Calculated properties

Task: estimate the rVV10 result for SnGeTe3 (P2_1/c).
Answer: mean nearest-neighbour distance of Te 2.667 angstrom